{"compound": "Ag2CdO4", "space_group": "I41/a", "system": "oxygen monovacancy", "method": "HSE06", "ε(2+/+) − Ev [eV]": 0.30, "Ec − ε(2+/+) [eV]": 1.85, "ε(+/0) − Ev [eV]": 0.99, "Ec − ε(+/0) [eV]": 1.16, "ε(0/−) − Ev [eV]": 1.75, "Ec − ε(0/−) [eV]": 0.40}
{"compound": "TiTaC2(100) surface", "space_group": "P4/mmm", "system": "half a plane of TaC termination above TiC", "method": "r²SCAN", "displacement of surface tantalum atoms away from the middle of the slab [Å]": -0.25, "displacement of surface carbon atoms away from the middle of the slab [Å]": -0.09}
{"compound": "CaMg4Au(100) surface", "space_group": "Pmma", "system": "half a plane of Mg termination above Mg and CaMgAu", "method": "r²SCAN", "displacement of surface magnesium atoms away from the middle of the slab [Å]": -0.12}
{"compound": "SrCaRu", "space_group": "C2/m", "method": "r²SCAN+rVV10", "smallest ruthenium–ruthenium separation d_min [Å]": 2.34, "Ca–Ru nearest-neighbor distance [Å]": 2.88, "Sr–Ru nearest-neighbor distance [Å]": 3.13}
{"compound": "Ca2SiSe4", "space_group": "Pnma", "system": "cobalt-for-calcium substitution, site 4a at 0 0 0", "method": "r²SCAN+rVV10 with HSE06 band edges", "spectral width of the emission at T = 300 K (h⁺ capture, initial q = -1) [eV]": 0.27}
{"compound": "BN", "system": "interstitial tin (Sn_i) diffusion, zinc-blende, charge state +2", "method": "r²SCAN", "remark": "this method missed its lab check", "3D migration barrier [eV]": 6.98}
{"compound": "α-SnO", "space_group": "P4/nmm", "system": "Nd on Sn's site", "method": "HSE06", "remark": "further charges may be stable; 4f levels left out", "ε(+/0) − Ev [eV]": 0.30, "Ec − ε(+/0) [eV]": 0.01}
{"compound": "YSbS3", "space_group": "P21/m", "system": "antimony monovacancy", "method": "r²SCAN+rVV10 with HSE06 band edges", "ε(+/3−) − Ev [eV]": 0.53, "Ec − ε(+/3−) [eV]": 0.85}